r2SCAN predicts that hafnium lanthanum aluminum oxynitride glass (La/(Hf+La+Al) = 0.31, Al/(Hf+La+Al) = 0.26, N/(N+O) = 0.31) (remark: a learned potential made the glass) has a total dielectric constant (electronic + ionic) of 19.8.
r2SCAN predicts that Sn0.58In0.36Al0.06O1.79 glass (remark: a learned potential made the glass) has a total dielectric constant (electronic + ionic) of 15.5.
r2SCAN predicts that Ge0.47Se0.25S0.28 glass (remark: a learned potential made the glass) has a total dielectric constant (electronic + ionic) of 16.4.
r2SCAN predicts that amorphous B57N38C5 at 2.523 g/cm³ (remark: a learned potential made the glass) has a total dielectric constant (electronic + ionic) of 8.37.
r2SCAN gives melt-quenched amorphous Sn-Zn-Ga-O (cation ratio Sn:Zn:Ga = 48:38:14) (remark: a learned potential made the glass) a total dielectric constant (electronic + ionic) of 14.0.
r2SCAN gives Hf0.75Nb0.25O2.12 glass (remark: a learned potential made the glass) a total dielectric constant (electronic + ionic) of 20.4.
r2SCAN gives amorphous Si25Ge20Sn13Te42 (remark: a learned potential made the glass) a total dielectric constant (electronic + ionic) of 24.3.
r2SCAN predicts that Ti0.56La0.19Ga0.15Bi0.1O1.78 glass (remark: a learned potential made the glass) has a total dielectric constant (electronic + ionic) of 27.3.
r2SCAN predicts that silicon aluminum zirconium oxynitride glass (Al/(Si+Al+Zr) = 0.24, Zr/(Si+Al+Zr) = 0.19, N/(N+O) = 0.49) (remark: a learned potential made the glass) has a total dielectric constant (electronic + ionic) of 10.4.
r2SCAN predicts that Si0.42Al0.31B0.16Mg0.11O1.66 glass (remark: a learned potential made the glass) has a total dielectric constant (electronic + ionic) of 6.47.
r2SCAN predicts that Si0.72B0.28O1.86 glass (remark: a learned potential made the glass) has a total dielectric constant (electronic + ionic) of 3.75.
r2SCAN predicts that melt-quenched amorphous B-Zn-Ti-O (cation ratio B:Zn:Ti = 50:39:11) (remark: a learned potential made the glass) has a total dielectric constant (electronic + ionic) of 9.36.
r2SCAN gives Ge0.3As0.35Se0.35 glass (remark: a learned potential made the glass) a total dielectric constant (electronic + ionic) of 15.3.
r2SCAN gives amorphous Al69La20Mg11 oxynitride with 43% N (remark: a learned potential made the glass) a total dielectric constant (electronic + ionic) of 14.1.
r2SCAN predicts that La0.86Sc0.14Ox glass (remark: a learned potential made the glass) has a total dielectric constant (electronic + ionic) of 27.4.
r2SCAN gives aluminum zirconium oxynitride glass (Zr/(Al+Zr) = 0.43, N/(N+O) = 0.2) (remark: a learned potential made the glass) a total dielectric constant (electronic + ionic) of 16.1.
r2SCAN gives Hf0.73La0.21Ti0.06O1.9 glass (remark: a learned potential made the glass) a total dielectric constant (electronic + ionic) of 19.9.
r2SCAN predicts that Zn0.5Al0.28Mg0.22O1.14 glass (remark: a learned potential made the glass) has a total dielectric constant (electronic + ionic) of 10.4.
r2SCAN predicts that In0.69W0.2Ga0.11O1.8 glass (remark: a learned potential made the glass) has a total dielectric constant (electronic + ionic) of 16.3.
r2SCAN predicts that Zr0.67Ge0.05Te0.28O2 glass (remark: a learned potential made the glass) has a total dielectric constant (electronic + ionic) of 19.1.
r2SCAN gives Si0.77B0.1Al0.08Mg0.05O1.86 glass (remark: a learned potential made the glass) a total dielectric constant (electronic + ionic) of 4.16.
r2SCAN gives amorphous Al64Si24B12 oxynitride with 17% N (remark: a learned potential made the glass) a total dielectric constant (electronic + ionic) of 6.95.
r2SCAN gives Al0.64Hf0.26Y0.1O1.63 glass (remark: a learned potential made the glass) a total dielectric constant (electronic + ionic) of 11.8.
r2SCAN predicts that amorphous In65W18Ge11Si6 oxide (remark: a learned potential made the glass) has a total dielectric constant (electronic + ionic) of 14.6.